gaseous As(vinyl), name: vinylarsenic; G0W0@ωB97X-D3(BJ)//ωB97X-D3(BJ) (remark: not checked against measurements); binding energy of occupied level 7, counted from the highest, with levels of like energy grouped: 14.3 eV; binding energy of occupied level 8, counted from the highest, with levels of like energy grouped: 15.5 eV; binding energy of occupied level 9, counted from the highest, with levels of like energy grouped: 15.9 eV; binding energy of occupied level 10, counted from the highest, with levels of like energy grouped: 17.3 eV; binding energy of occupied level 11, counted from the highest, with levels of like energy grouped: 18.2 eV; binding energy of occupied level 12, counted from the highest, with levels of like energy grouped: 19.8 eV
zinc blende indium antimonide [F-43m, cubic], Pb-on-In substitution; r2SCAN+rVV10; net atomic charge of Pb from Bader analysis, defect charge state +1: 0.30 e
one adsorbed Ni atom at a close-packed step edge of Ni(100); RPBE (remark: the same calculation in r2SCAN+rVV10 missed its lab check on metal adatoms); adatom adsorption energy at the lower step edge, referenced to the isolated atom (negative if bound): -3.874 eV
hexagonal TaSi2 (tantalum disilicide) [P6_222, hexagonal], free-standing [2-1-10] NW (diameter 1.07 nm), modeled as a periodic Ta10Si20 cell of 30 atoms; r2SCAN meta-GGA (remark: partly reconstructed from the ideal cut; magnetic here, unlike the bulk, perhaps spuriously); mean relative bond-length change Δd/d0 on relaxing the ideal bulk-truncated structure: -1.2 %; maximum transverse internuclear separation d_max in the wire: 10.6 angstrom
bare hexagonal La2O3(0001), etch step *OH + *OH → *O + H2O(g) (H2O forming from OH and a neighbouring OH; once the site has reacted with 2 HCl), 1.20 nm² cell; HSE06-D3(BJ)//r2SCAN+rVV10 (remark: the initial surface may have a lower form); calculated pre-reaction bandgap of the thin slab with surface states: 5.04 eV; E_HOMO (slab, before reaction, vs. vacuum): -6.57 eV; E_LUMO − E_vac of the slab before reaction: -1.53 eV
fluorinated ZnO(10-10) surface of wurtzite, 11.9 F per nm², F atom (in FXe; bonded to Xe) of reacted XeF2 (split into FXe (on O) and F (on Zn)), at a coverage of 0.75/nm²; PBEsol ΔSCF on r2SCAN+rVV10 geometries (remark: its lab check passed, but had no case like this; the surface is metastable, as it has a lower form; other products may be lower; less sure, as electrons probably drifted into a level that the hole pulls down); BE(F 1s) relative to E_vac of the surface prior to adsorption (single-line experimental calibration): 689.94 eV
hexagonal molybdenum ditelluride, Ag-on-Mo substitution; r2SCAN+rVV10 with HSE06 band edges (remark: less sure for a partly filled d or f shell; a charge may not be stable); double acceptor level (2−/−) above Ev: 1.04 eV; double acceptor level (2−/−) below Ec: 0.15 eV
single SnS2 sheet placed on a single polar sheet of CuGaP2Se6, √3×√3 overlayer rotated by 30° on a 1×1 polar layer strained to match it, the polar layer's out-of-plane polarization pointing into SnS2, which sits on the side holding the Cu; HSE06 on r2SCAN+rVV10 geometries (remark: not checked against measurements); calculated band gap: 1.23 eV
hydroxylated monoclinic HfO2(001) surface (7.6 bridging OH/nm²), F atom (in F5Mo; bonded to Mo, and to Hf of the surface) of reacted MoF6 (split into F5MoO (with O from the slab, on Hf) and F (on Hf)), at a coverage of 0.95/nm²; r2SCAN on r2SCAN+rVV10 geometries (remark: other products may be lower); Bader atomic charge q(F) in the electronic ground state: -0.77 e; q_Bader(F) with the core hole (hole charge included): -0.02 e; number of electrons gained by the adsorbate on core-hole formation from Bader analysis, which overestimates the charge transfer: 0.32
hafnon (hafnium silicate), Y-on-Hf substitution complexed with a B-on-Si substitution, charge -1, spin 1/2, about Cs symmetry, nucleus: O with 1 B at 1.48 Å, 1 Hf at 2.20 Å and 1 Y at 2.44 Å, with the most spin; DD-PBE0 on HSE06 geometries; ¹⁷O hyperfine coupling (Axx + Ayy + Azz)/3: -38.7 MHz; ¹⁷O anisotropic hfi parameter (A∥ − a)/2: -78.4 MHz; Voronoi spin population of the atom: 0.480 electrons
gaseous SnCl3(OtBu), name: (tert-butoxo)trichlorotin; G0W0@ωB97X-D3(BJ)//ωB97X-D3(BJ) (remark: not checked against measurements); binding energy of occupied level 20, counted from the highest, with levels of like energy grouped: 30.7 eV
SiO2/4H-SiC(1-100), O atom (bonded to 1 H at 0.96 Å and 1 Si at 1.64 Å with an angle of 114°; bonded to the added H; 1.7 Å into the amorphous SiO2 from the interface) at interstitial H (charge 0; spin moment 1 μB; 1.8 Å into the amorphous SiO2 from the interface) in a stack; PBEsol ΔSCF on HSE06 geometries (remark: atoms' shifts narrowly missed their lab check; one small model of the interface; the mean of any spin-split line; its carriers may lie in a trap of the stack's own; the H stays a proton, with its electrons on the stack's own atoms); O 1s core-level shift relative to the same atom in the defect-free structure: 0.05 eV
the aqueous equilibrium [TiO(OH)4]²⁻ + C2H5NO2 ⇌ [TiO(C2H3NO2)(OH)2]²⁻ + 2 H2O, ligand, in any protonation state: acetohydroxamate; r2SCAN-D4/SMD//B3LYP-D4 with no outer waters (remark: not checked against measurements, and ωB97M-V/SMD's mean absolute error on binding constants is 9.3 log units); decimal logarithm of the equilibrium constant K at 25 °C: 9.4
N2_ads → 2 N_ads on Ru(10-15) (NH precoverage = 8.9 nm⁻²), surface cell area 1.35 nm²; optB88-vdW//rev-vdW-DF2 (remark: the same calculation in rev-vdW-DF2 missed its lab check on clean surfaces' barriers; the barrier may be too high, as the path starts above the reactants' lowest state); activation barrier relative to the adsorbed reactant: 1.11 eV; TS energy vs. gas-phase reactant: 0.95 eV; transition-state destabilization relative to the clean surface, both energies referenced to the gas (positive = less stable): 1.29 eV
GaN(0001) (initially 0.75 ML NH2 + 0.25 ML NH3 filling the Ga top sites) with 5.7 Cl atoms per nm² in place of NH2, removal of one surface atom as GaCl3(g), 1.05 nm² surface cell; rev-vdW-DF2//r2SCAN+rVV10 (remark: not checked against measurements; an upper bound; the polar slab has an unscreened field); energy of removal at the most favourable site found, using surface ligands where any are needed: 5.74 eV
amorphous mixed oxide of indium, gallium and zinc in the atomic proportions 3:2:1, Ga atom (bonded to 4 O; 3.72 Å from the defect) at an O vacancy holding one H (charge -1; as H on metal; the missing O was bonded to 1 In, 1 Ga and 2 Zn; nearest metals Ga at 1.8 Å, Zn at 2.1 Å, In at 2.4 Å, Zn at 2.7 Å and Ga at 3.2 Å); r2SCAN meta-GGA (remark: such values missed their lab check; a learned potential made the glass; it may ionize in a larger cell; metals trap two of the electrons, and in HSE06 such forms are almost never as stable as charge +1); ⁷¹Ga quadrupolar coupling constant C_Q: 14.3 MHz; EFG asymmetry parameter η: 0.69
H-terminated Ge(110) (one H per surface Ge atom), etch step (*Ge)(*GeH)GeF2 + HF(g) + HF(g) → (*Ge)GeF3 + *GeH2 + HF(g) (HF breaking the Ge-Ge chain bond, with a second HF as the proton's relay; once the site has reacted with 1 HF), 1.36 nm² surface cell; HSE06-D3(BJ)//r2SCAN+rVV10 (remark: r2SCAN+rVV10 missed its lab check on barriers); energy barrier from the adsorbed reactants to the transition state: 2.13 eV; ΔETS vs. isolated reactants: 1.36 eV; Ea,rev (from adsorbed products): 1.32 eV
amorphous InGaZnO4 with a surface OH density of 6.9 nm⁻², gain peak (mostly the scissor of CH2 bonded to C and O) in the infrared difference spectrum (after less before, reacting groups only, field normal to the surface, 20 cm-1 line width) of the step O-H* + Si(OEt)4 → O-Si(OEt)3* + EtOH, cell area 1.2 nm²; r2SCAN+rVV10 (remark: such values missed their lab check in r2SCAN+rVV10; one small patch, and a learned potential made the glass; the product may have lower forms); wave number (harmonic): 1507 cm-1
transition state of the gas-phase abstraction Al(CH3CH(CH3)O)(CH3)2 + O → Al(CH3CH(CH2)O)(CH3)2 + OH, on the triplet potential energy surface; ωB97X-D3(BJ); abs(ν_imag): 1363 cm-1; aluminum–oxygen interatomic distance for the additional bond joining the reactants: 1.74 angstrom; Mayer bond order of the additional Al–O bond between the two reactants: 1.14; Hirshfeld group charge Q of the atoms originating from the first reactant: 0.37 e; net spin population on the first reactant fragment: 1.43
(Mg, V)-codoped AlN in the rocksalt structure (8.33% and 4.17% of cation sites, respectively), fully relaxed, single Al42Mg4V2N48 SQS; r2SCAN meta-GGA (remark: not checked against measurements); unit-cell dimension a: 4.068 angstrom
amorphous mixed oxide of indium, gallium and zinc in the atomic proportions 2:1:3, O atom (bonded to 4 In at 2.15 to 2.28 Å), defect-free, melt-quenched sample 3; r2SCAN meta-GGA (remark: such values missed their lab check; a learned potential made the glass); ¹⁷O NMR quadrupolar coupling parameter C_Q: 0.94 MHz; EFG asymmetry parameter η: 0.37
Sb2Te3, recoiling Te atom, tetradymite structure, bonded to 6 Sb, 140-atom cell at 0 K, at r2SCAN+rVV10's lattice, kicked along [0.09 0.91 -1 -0.23], 41° from pointing at a bonded neighbour, on a line that passes 0.9 Å from the Te atom 4.3 Å ahead, one trajectory after a recoil of 17.2 eV; PBEsol on r2SCAN geometries (remark: not checked against measurements); trajectory maximum of E_pot − E_pot(perfect crystal): 11.72 eV
zinc blende ZnSe [F-43m, cubic], C-on-Se substitution, in the q = -2 charge state; DFT (PBEsol); C self-force constant (same in all directions): 16.2 eV/Å²
MgAl2O4 spinel [Fd-3m], Ta on Mg's site, in the growth that favours it most, with chemical potentials relative to the elements of 0 eV for Ta and -1.84 eV for Mg; r2SCAN with HSE06 band edges (remark: not checked against measurements); defect formation energy of the +2 charge state for EF at the valence band edge: -5.47 eV; defect formation energy of the +1 charge state for EF at the valence band edge: -0.93 eV; defect formation energy of the 0 charge state for EF at the valence band edge: 5.23 eV; defect formation energy of the -1 charge state for EF at the valence band edge: 12.05 eV; defect formation energy of the -2 charge state for EF at the valence band edge: 19.33 eV
polar orthorhombic (Pca21) Hf0.25Zr0.75O2 with Al on 12.5% of the cation sites and compensating vacancies on 3.12% of the O sites, fully relaxed, single Zr21Hf7Al4O62 SQS; r2SCAN+rVV10 (remark: a more distorted form of the stress-free polar phase is lower); mass density: 6.662 g/cc; effective polar phonon frequency: 265 cm-1
Ga vacancy near the pseudomorphic Al0.25Ga0.75N/GaN(0001) interface, distance 1.6 Å into the Al0.25Ga0.75N from interface 1, Ga-face GaN(0001) against Al0.25Ga0.75N, site coordinated by 4 N; HSE06 hybrid DFT (remark: one site in one model); integrated spin density in charge state -2: 1 μB; nearest N–N spacing across the vacancy for q = -2: 3.52 angstrom; Hirshfeld spin moment of the N atom carrying the most spin, charge state -2: 0.75 μB
[Ru(C2H4NO2)3](aq), octahedral, doublet, ligand bound by 3 amine N and 3 carboxyl O; ligand, in any protonation state: glycinate; B3LYP-D4/C-PCM with 12 explicit outer waters; average bond distance between Ru and the carboxyl O of the ligand: 2.033 angstrom; average bond distance between Ru and the amine N of the ligand: 2.111 angstrom; nHB donated to outer-shell waters: 4; count of accepted hydrogen bonds from outer-sphere water: 6
lone Mn adatom on stepped Pd(111) at the B step (triangular microfacet); DFT (PBEsol); distance to the nearest Pd atom at the step's foot: 2.47 angstrom; Bader charge at the step's foot: 0.75 e; absolute Hirshfeld spin moment at the foot of the step: 4.29 μB
clean W(110), ordered monolayer of the thiol C6HF5S (R-SH → RS* + ½ H2, R = pentafluorophenyl), 2-molecule cell, 3.54 molecules/nm²; BEEF-vdW on rev-vdW-DF2 geometries (remark: not checked against measurements); work function of the bare surface: 5.05 eV
the reactant complex of the gas-phase protolysis WBr5 + (CH3)3CNH2 → W((CH3)3CNH)Br4 + HBr, doublet; ωB97X-D3(BJ); W–Br separation for the bond that undergoes scission in the reaction: 2.43 angstrom; tungsten-bromine bond order from Mayer analysis for the bond that the reaction breaks: 1.13; H–N separation for the bond that undergoes scission in the reaction: 1.02 angstrom; hydrogen-nitrogen bond order from Mayer analysis for the bond that the reaction breaks: 0.95; W–N distance (bond formed in the reaction): 2.30 angstrom; bond order (Mayer) of the W–N bond formed on going from reactants to products: 0.42
Sn–O bond cleavage by F⁻ in the tin silicate cluster model SnF3-OSi(OH)3 in aqueous solution, 3 added explicit waters, c(etchant) = 1 mol/L, via initial addition of the new group to the metal; ωB97M-V/SMD//B3LYP-D4 (remark: this method missed its lab check; includes the metal's uptake of water; the metal may hold too few waters; forms with a further bridge, which can be much lower, were left out); electronic energy of the entrance-channel complex relative to the separated-reactant asymptote: -234.7 kJ mol⁻¹; E_elec rel. to isolated reactants (TS1, Sn-F formation, 2 × H transfer): -171.7 kJ mol⁻¹; ΔE_elec of Int1 (incoming non-aqua ligand coordinated to the metal, bond not yet cleaved) relative to infinitely separated reactants: -255.8 kJ mol⁻¹; electronic energy change from the isolated reactants to transition state 2 (hydrogen transfer): -218.9 kJ mol⁻¹; electronic energy of the second intermediate (bond intact, new non-water ligand on the metal) relative to separated reactants: -228.6 kJ mol⁻¹; product complex (PC) electronic energy relative to infinitely separated reactants: -238.3 kJ mol⁻¹
amorphous Ga-Zn-O with Ga:Zn = 5:1, H that isn't a hydroxyl's at an O vacancy holding one H (charge 0; with one electron trapped on metals); HSE06 on r2SCAN geometries (remark: not checked against measurements; a learned potential made the glass; such forms are almost never the stable ones; some sites may ionize in a larger cell; some sites aren't minima in HSE06); ¹H isotropic hyperfine interaction, mean for the 8 sites bonded to both 1 Ga and 1 Zn: 98 MHz